We ran r2SCAN on HfCa6O8 [Fm-3m, No. 225] and found that its hole mass (harmonic mean over directions) is 1.347 m_e, its shear modulus (Hill average) is 74.72 GPa, its Young's modulus (Hill average) is 182.8 GPa, its elastic constant C11 is 209.5 GPa, its elastic constant C12 is 60.15 GPa and its elastic constant C44 is 74.73 GPa.
We ran r2SCAN on Mg2HgBe3Te6 [Cm, No. 8] and found that its hole mass (harmonic mean over directions) is 0.452 m_e.
We ran PBEsol on La2SeSO2 [Cmc2_1, No. 36] (remark: doubtful) and found that its hole mass (harmonic mean over directions) is 0.728 m_e.
When In2ScYN4 [I-4m2, No. 119] is calculated with r2SCAN (remark: doubtful), the hole mass (harmonic mean over directions) is 0.818 m_e.
When HgCd4S5 [Imm2, No. 44] is calculated with PBEsol, the hole mass (harmonic mean over directions) is 0.232 m_e.
We ran rVV10 on PtTeCl2 [P-1, No. 2] (remark: doubtful) and found that its hole mass (harmonic mean over directions) is 1.281 m_e.
When Os4SiGe3 [R3, No. 146] is calculated with r2SCAN, the hole mass (harmonic mean over directions) is 0.813 m_e, the median energy of the optical transitions is 2.982 eV and the energy of mixing from OsGe and OsSi in the P213 structure is 9.225 meV/atom.
We ran r2SCAN on PdRb2SSe [Imm2, No. 44] (remark: doubtful) and found that its hole mass (harmonic mean over directions) is 1.211 m_e.